gaseous CHClBr2⁻, doublet, in loosely held pieces, anion of: dibromochloromethane
functional: ωB97X-D3(BJ)
ZPE correction: 0.427 eV
harmonic frequency of the softest vibrational mode: 31 cm^-1
max. harmonic vib. freq.: 3002 cm^-1

bare Si(100), with buckled dimers (p(2×2)) versus amorphous Al2O3 with 7.2 OH per nm², initial uptake of GeH4 with no inhibitor, precursor at 10 Pa
functional: transition-state theory on optB88-vdW//r2SCAN+rVV10 (no better than guessing on published processes)
remark: r2SCAN+rVV10 missed its lab check on sticking probabilities; first steps on ideal surfaces, not a film's selectivity; one patch of a glass that a learned potential made; the limits are for a further step that takes 1 s or no time; the slab has a lower form; this approach missed its lab check on selectivity; uptake on Al2O3 is rough; uptake on bare Si may be too low
lower limit of log₁₀[r_uptake(bare Si)/r_uptake(Al2O3)] at 400 °C: 6.6
lower limit of log₁₀[r_uptake(bare Si)/r_uptake(Al2O3)] at 500 °C: 5.6
lower limit of log₁₀[r_uptake(bare Si)/r_uptake(Al2O3)] at 600 °C: 4.2
upper limit of the log10 uptake rate ratio, bare Si vs. Al2O3, at 400 °C: 10.8
upper limit of the log10 uptake rate ratio, bare Si vs. Al2O3, at 500 °C: 9.5
upper limit of the log10 uptake rate ratio, bare Si vs. Al2O3, at 600 °C: 7.9

4-cation-layer rutile (P42/mnm) TiO2(110) slab in vacuum, double-sided adsorption, 2 H2O per side per (2×1) cell of 38 Å²
functional: PBEsol on r2SCAN+rVV10 geometries
remark: not checked against measurements; sensitive to the arrangement of H
size of the vacuum-level shift from one face to the other: 0.00 eV

otherwise H-passivated (110) surface of Si, band of the symmetric C-H stretch of CH3 bonded to Si (one mode per cell) at the reacting site after the step SiH3CH3(g) → SiH2CH3* + H* (at two bonded surface atoms (bare Si and bare Si)), 1.3 nm² supercell
functional: rev-vdW-DF2
remark: the product may have lower forms
mean internuclear distance r of the bonds taking part in the stretch: 1.102 Å